- GaMe3 adsorbed on fluorinated rutile GeO2(110), with 5.6 terminal F and 5.6 bridging F per nm², non-dissociative adsorption, θ = 0.93 nm⁻²: r2SCAN+rVV10 (remark: the gap nearly closes, so it's sensitive to the cell and method) length of the shortest adsorbate-to-surface Ga-F bond 2.22 Å, largest-magnitude change in Ga-C bond length on adsorption (signed) 0.069 Å